Calculated properties

## reaction Ru(Me-amd)2(CO)2(g) + 4 Zn(C2H5)2(g) → Ru(s) + 4 Zn(g) + 10 C2H4(g) + 4 HCN(g) + 2 CO(g) + 7 H2(g), Me-amd: N,N'-dimethylacetamidinate
ωB97M(2) with measured sublimation enthalpies results
remark: the same calculation in ωB97M-V missed its lab check
change in enthalpy on reaction, ΔH, at 298 K: 16.06 eV